According to r2SCAN meta-GGA, Hf1 Sn1 Zn2 [P4/mmm] has an ε″ (interband, 0.5 eV) of 17, an ε″ (interband, 0.75 eV) of 16, an ε″ (interband, 1 eV) of 15, an ε″ (interband, 1.25 eV) of 13, an ε″ (interband, 1.5 eV) of 16 and an ε″ (interband, 2 eV) of 23. At the r2SCAN meta-GGA level, Cu1 Ir1 Zr2 [P2$_{1}$/m] shows an ε″ (interband, 0.5 eV) of 72, an ε″ (interband, 0.75 eV) of 58, an ε″ (interband, 1 eV) of 41, an ε″ (interband, 1.25 eV) of 33, an ε″ (interband, 1.5 eV) of 26 and an ε″ (interband, 2 eV) of 20. According to r2SCAN meta-GGA, Au1 Ba1 Ga2 Ni1 [P4/nmm] has an ε″ (interband, 3 eV) of 7.9 and an ε″ (interband, 5 eV) of 5.6. At the r2SCAN meta-GGA level, Ag1 Bi2 Pd8 [Immm] shows an ε″ (interband, 0.5 eV) of 76, an ε″ (interband, 0.75 eV) of 44, an ε″ (interband, 1 eV) of 36, an ε″ (interband, 1.25 eV) of 37, an ε″ (interband, 1.5 eV) of 33 and an ε″ (interband, 2 eV) of 19. At the r2SCAN meta-GGA level, Bi1 In5 Mg6 [Cmmm] shows an ε″ (interband, 0.5 eV) of 88, an ε″ (interband, 0.75 eV) of 64, an ε″ (interband, 1 eV) of 40, an ε″ (interband, 1.25 eV) of 22, an ε″ (interband, 1.5 eV) of 18 and an ε″ (interband, 2 eV) of 19. According to r2SCAN meta-GGA, Al3 Ir2 Ni1 Sc2 Ti1 [Amm2] has an ε″ (interband, 3 eV) of 15 and an ε″ (interband, 5 eV) of 10. According to r2SCAN+rVV10, Bi1 Hf1 Se1 [C2/m] has an ε″ (interband, 3 eV) of 8.6 and an ε″ (interband, 5 eV) of 8.2. According to r2SCAN meta-GGA, Ca8Mg2Zn [C2/m] has an ε″ (interband, 3 eV) of 3.4 and an ε″ (interband, 5 eV) of 2.6.